Simulation summary

Sc2Te3 in Fddd, (100)-plane biaxial strain: +1.5% / MACE-MPA-0 (machine-learned potential) / energy relative to the unstrained cell 2.864 meV/atom / mean in-plane stress, positive in tension 0.971 GPa
ordered MgS0.2Se0.8 in Immm / MACE-MPA-0 (machine-learned potential) / lowest optical phonon at the zone centre (negative if imaginary) 84.48 cm⁻¹
InBi in P4/nmm / r²SCAN (remark: doubtful: it relaxed to a cell whose proportions differ from the given one's by over 8%; without LO-TO splitting) / highest zone-center phonon frequency 134 cm-1
CrGa2As2 in Ibam, same cell size and shape as CrGa2Sb2 / GGA-PBEsol / mean distance to the nearest neighbour 2.624 Å / mean distance from the As site to its 8 nearest neighbours 2.848 Å
ordered Hg0.4Cd0.6Se0.8Te0.2 in Imm2 / r²SCAN+rVV10 (remark: doubtful: it includes the strain energy of another functional's geometry) / formation energy -0.48 eV/atom
CrPt6Sb in P4/mmm / r²SCAN / net magnetic moment 0.50 μB/atom
AgW3 in Fm-3m / GGA-PBEsol / density 17.17 g/cm³ / mean distance to the nearest neighbour 2.746 Å / lattice constant a 6.341 Å / mean distance from the Ag site to its 8 nearest neighbours 2.746 Å
Rb2MgMnF6 in Fm-3m, FM state / r²SCAN-L / net magnetic moment 0.50 μB/atom